Formula; Symmetry; Case; Functional; Remark; Result
4H-SiC; P63mc; Al on Si's site, on the hexagonal site of Si, net spin 1 μB at charge 0 and 0 μB at charge -1; DD-r²SCAN; -; "mass-weighted displacement ΔQ between the charge states (0/-1) 0.54 amu^½ Å; largest displacement of an atom between the charge states (0/-1) 0.05 Å"
α-quartz SiO2; P3221; Nb on Si's site, net spin 0 μB at charge +1 and 1 μB at charge 0; HISS; -; "mass-weighted displacement ΔQ between the charge states (+1/0) 3.08 amu^½ Å; largest displacement of an atom between the charge states (+1/0) 0.30 Å"
interstitial hydrogen near the SiO₂-on-Si₀.₇₅Ge₀.₂₅(110) interface, Si₀.₇₅Ge₀.₂₅ strained to Si; -; 5.2 Å into the amorphous SiO2 from interface 2, bonded to 1 O at charge +1, bonded to 1 Si at charge -1; HSE; "one site in one model; one charge is only metastable; its depth differs with its charge; this method missed its lab check; includes rebonding"; mass-weighted displacement ΔQ between the charge states (+1/0) 4.4 amu^½ Å
beta-Si₃N₄; -; Si-on-N antisite, on the N site with 3 Si neighbours at a mean 1.73 Å, net spin 1 μB at charge +2 and 0 μB at charge +1; HISS; -; "mass-weighted displacement ΔQ between the charge states (+2/+1) 1.20 amu^½ Å; largest displacement of an atom between the charge states (+2/+1) 0.12 Å"
monoclinic HfO₂; #14; Co interstitial, net spin 1 μB at charge -2 and 0 μB at charge -3; HSE; "one charge is never the lowest (negative U); may be a broken-symmetry spin state"; "mass-weighted displacement ΔQ between the charge states (-2/-3) 2.95 amu^½ Å; largest displacement of an atom between the charge states (-2/-3) 0.16 Å"
Si; -; substitutional Ni atom, net spin 1 μB at charge +1 and 0 μB at charge 0; DD-r²SCAN; the spin is unsure; "mass-weighted displacement ΔQ between the charge states (+1/0) 2.24 amu^½ Å; largest displacement of an atom between the charge states (+1/0) 0.15 Å"
GaN (gallium nitride); -; Co incorporated on the Ga sublattice, net spin 5 μB at charge +1 and 4 μB at charge 0; r²SCAN; -; "mass-weighted displacement ΔQ between the charge states (+1/0) 0.79 amu^½ Å; largest displacement of an atom between the charge states (+1/0) 0.05 Å"
InGaZnO₄ (indium gallium zinc oxide); #10; Zn-on-In antisite, with its cations ordered, on the In site with 6 O neighbours at a mean 2.19 Å, net spin 2 μB at charge +1 and 1 μB at charge 0; HSE; -; "mass-weighted displacement ΔQ between the charge states (+1/0) 2.57 amu^½ Å; largest displacement of an atom between the charge states (+1/0) 0.11 Å"
zinc blende Si₀.₅Ge₀.₅; #216; Y incorporated on the Si sublattice, an ordered alloy, net spin 0 μB at charge +1 and 1 μB at charge 0; HISS; -; "mass-weighted displacement ΔQ between the charge states (+1/0) 8.52 amu^½ Å; largest displacement of an atom between the charge states (+1/0) 0.62 Å"
α-Al₂O₃; #167; interstitial O, net spin 1 μB at charge -1 and 0 μB at charge -2; HISS; one charge is never the lowest (negative U); "mass-weighted displacement ΔQ between the charge states (-1/-2) 3.63 amu^½ Å; largest displacement of an atom between the charge states (-1/-2) 0.38 Å"
monoclinic ZrO₂; -; Mo incorporated on the Zr sublattice, net spin 1 μB at charge +1 and 2 μB at charge 0; r²SCAN; -; "mass-weighted displacement ΔQ between the charge states (+1/0) 1.61 amu^½ Å; largest displacement of an atom between the charge states (+1/0) 0.11 Å"